First-principles data

## C$_{6}$H$_{6}$MnO$_{6}$S [Pnma, No. 62]
r2SCAN+rVV10 results
effective hole mass along the crystallographic c axis: 33 mₑ

## C$_{15}$H$_{16}$O$_{5}$ [P$\bar{1}$, No. 2]
r2SCAN+rVV10 results
hole eff. mass (17° from [01$\bar{1}$]): 9.5 mₑ
hole eff. mass (11° from [111]): 28 mₑ

## AgCuSr$_{2}$As$_{2}$ [P$\bar{6}$m2, No. 187]
DFT-r2SCAN results
hole effective mass in the ab plane: 0.14 mₑ
effective hole mass along the crystallographic c axis: 0.99 mₑ

## MoW$_{2}$Te$_{4}$Se$_{2}$ [P3m1, No. 156]
r2SCAN+rVV10 results
hole effective mass in the ab plane: 0.56 mₑ

## Ba$_{3}$P$_{3}$N$_{7}$ [P2/c, No. 13]
DFT-r2SCAN results
hole eff. mass (14° from [10$\bar{1}$]): 0.88 mₑ
hole eff. mass (14° from [101]): 1.7 mₑ
m$_{h}$* along b: 32 mₑ

## Tl(SO4)(OH) [P1, triclinic]
DFT-r2SCAN results
hole eff. mass (12° from [1$\bar{1}$0]): 2.3 mₑ
m$_{h}$* (12° from c*): 6.7 mₑ
hole eff. mass (6° from [110]): 11 mₑ

## Mg2TaNi3Sb3 [Cc]
DFT-r2SCAN results
m$_{h}$* along b: 0.65 mₑ
effective mass of holes at 4° to the bc-plane normal: 0.72 mₑ
hole mass 4° off the c-axis: 0.83 mₑ

## Pb$_{6}$O$_{10}$BN [Pmmn, No. 59]
r2SCAN+rVV10 results
m$_{h}$* along b: 1.5 mₑ
effective hole mass along the crystallographic c axis: 7.3 mₑ
hole effective mass along the a axis: 12 mₑ